Simulation summary

the reaction SiH4* → SiH3* + H* on Co/Si-terminated CoSi(100) precovered with 0.6 iPr-dad per nm², 1.56 nm² cell, iPr-dad: 1,4-diisopropyl-1,4-diazabutadiene
functional: r²SCAN+rVV10//rev-vdW-DF2
remark: the same calculation in rev-vdW-DF2 missed its lab check on clean surfaces' barriers; the energy of spin polarization is rev-vdW-DF2's; the saddle has no imaginary mode on a rigid slab; the saddle is mainly another motion than the bond's breaking; the slab's lower magnetic state isn't used
activation energy of the reverse reaction from the separately adsorbed products: 0.80 eV

SiF4* → SiF3* + F* on Cl-precovered, Si-terminated NbSi2(10-12) (5.2 Cl/nm²), 1.53 nm² surface supercell
functional: RPBE//rev-vdW-DF2
activation energy of the reverse reaction from the separately adsorbed products: 1.67 eV
transition-state level on the energy profile, with the gas-phase reactant as zero: 1.62 eV
transition-state energy relative to that on the clean surface, both referenced to the gas phase: 0.66 eV

surface step SiH3CH3* → SiH2CH3* + H* on the Si-terminated (011) facet of MnP-structured RhSi (axis convention b < a < c) at 12.6 Si/nm² precoverage, 1.58 nm² surface supercell
functional: RPBE//rev-vdW-DF2
remark: the search may have missed a lower arrangement of the layer
activation energy of the reverse reaction from the separately adsorbed products: 1.46 eV
transition-state level on the energy profile, with the gas-phase reactant as zero: 0.89 eV

splitting of N2H4* into 2 NH2* on the molybdenum (110) facet bearing an acetylacetonate (acac) adlayer of 2.3 ligands per nm², 1.75 nm² cell, acac: acetylacetonate
functional: r²SCAN+rVV10//rev-vdW-DF2
remark: the same calculation in rev-vdW-DF2 missed its lab check on clean surfaces' barriers; the layer rearranges into a lower form than its reference; the layer has a lower arrangement that the search missed
activation energy of the reverse reaction from the separately adsorbed products: 3.03 eV

the reaction HCOOH* → HCOO* + H* on Rh(211) precovered with 9.4 CO per nm², 1.07 nm² cell
functional: RPBE//rev-vdW-DF2
activation energy of the reverse reaction from the separately adsorbed products: 0.55 eV
transition-state level on the energy profile, with the gas-phase reactant as zero: 1.73 eV
transition-state energy relative to that on the clean surface, both referenced to the gas phase: 1.55 eV

reaction N2H4* → 2 NH2* on Ir(111) precovered with 1.9 hfac per nm², 1.61 nm² cell, hfac: hexafluoroacetylacetonate
functional: optB88-vdW//rev-vdW-DF2
remark: the same calculation in rev-vdW-DF2 missed its lab check on clean surfaces' barriers; the layer rearranges into a higher form than its reference, and a lower one may exist; the barrier may be too low, as DFT didn't follow the whole path
activation energy of the reverse reaction from the separately adsorbed products: 1.13 eV

decomposition of surface-bound CH3OH to surface-bound CH2OH and H on Ru(10-15) with 5.9 coadsorbed C2H5 per nm², 1.35 nm² surface supercell
functional: RPBE//rev-vdW-DF2
remark: the layer rearranges into a higher form than its reference, and a lower one may exist; the layer rearranges into a lower form than its reference; the layer has a lower arrangement that the search missed; the barrier may be too high, as the path starts above the reactants' lowest state; the search may have missed a lower arrangement of the layer
activation energy of the reverse reaction from the separately adsorbed products: 1.16 eV

reaction Si2H6* → 2 SiH3* on Ni/Si-terminated NiSi(111) precovered with 1.3 iPr-amd per nm², 1.54 nm² cell, iPr-amd: N,N'-diisopropylacetamidinate
functional: RPBE//rev-vdW-DF2
activation energy of the reverse reaction from the separately adsorbed products: 1.97 eV

reaction SiH3CH3* → SiH2CH3* + H* on Si-terminated tetragonal MoSi2(112) precovered with 1.8 C6H6 per nm², 1.65 nm² surface supercell
functional: rev-vdW-DF2
remark: this method missed its lab check on clean surfaces' barriers; an adsorbed state may be short-lived
activation energy of the reverse reaction from the separately adsorbed products: 1.20 eV

SiH4* → SiH3* + H* on F-precovered, Si-terminated Mo3Si(110) (17.7 F/nm²), 1.35 nm² surface supercell
functional: RPBE//rev-vdW-DF2
remark: the surface itself rearranges; the layer rearranges into a higher form than its reference, and a lower one may exist; the barrier may be too high, as the path starts above the reactants' lowest state
activation energy of the reverse reaction from the separately adsorbed products: 0.81 eV

surface AlH(CH3)2 splitting into AlH(CH3) and CH3, all adsorbed, on Al/Rh-terminated RhAl(110) precovered with 3.0 PF3 per nm², 1.01 nm² surface supercell
functional: optB88-vdW//rev-vdW-DF2
remark: the same calculation in rev-vdW-DF2 missed its lab check on clean surfaces' barriers; a bond is so stretched that an adsorbate may be little more than its pieces; the layer rearranges into a higher form than its reference, and a lower one may exist
activation energy of the reverse reaction from the separately adsorbed products: 0.60 eV

the reaction AlH(CH3)2* → AlH(CH3)* + CH3* on Al/Ni-terminated NiAl(110) precovered with 3.7 (Cp) per nm², 1.64 nm² cell
functional: r²SCAN+rVV10//rev-vdW-DF2
remark: the same calculation in rev-vdW-DF2 missed its lab check on clean surfaces' barriers; the barrier may be far too high, as the path may not begin at the reactant's lowest pose
activation energy of the reverse reaction from the separately adsorbed products: 0.07 eV